| compound | space group | case | theory | remark | result |
|---|---|---|---|---|---|
| CeFeGe<sub>3</sub> | I4mm | under 5 GPa | GGA-PBEsol | doubtful: the average over energy may be far from the value at the Fermi level itself, and can even change the other way | density of states within about 0.2 eV of the Fermi level 0.963 states/eV per atom |
| VZn<sub>7</sub> | Fm-3m | - | DFT-LDA | - | density of states within about 0.2 eV of the Fermi level 0.381 states/eV per atom |
| MgPt<sub>4</sub>AgSb | P4/mmm | - | MS-B86bl | - | density of states within about 0.2 eV of the Fermi level 0.265 states/eV per atom |
| AlV<sub>3</sub>O<sub>6</sub> | R3 | - | PBEsol+SOC | not the ground state | density of states within about 0.2 eV of the Fermi level 0.713 states/eV per atom; largest spin moment on one atom 1.881 μB; largest orbital moment on one atom, in size 0.049 μB |
| cubic Pt<sub>3</sub>Al | - | -1.2% (001) biaxial strain | WC | - | density of states within about 0.2 eV of the Fermi level 0.656 states/eV per atom; mean Fermi velocity 3.879 10⁵ m/s |
| Mg<sub>2</sub>Sc<sub>2</sub>Ag<sub>3</sub> | R-3m | - | rSCAN | - | density of states within about 0.2 eV of the Fermi level 0.510 states/eV per atom |
| SrMg<sub>2</sub>Zn<sub>2</sub> | C2/m | - | r2SCAN meta-GGA | - | density of states within about 0.2 eV of the Fermi level 0.605 states/eV per atom; Drude plasma energy (mean over directions) 5.218 eV; resistivity times mean free path, ρλ (mean over directions) 13.09 10⁻¹⁶ Ω m² |
| PtAl<sub>6</sub>Si<sub>2</sub> | P-62m | - | r2SCAN meta-GGA | - | density of states within about 0.2 eV of the Fermi level 0.246 states/eV per atom |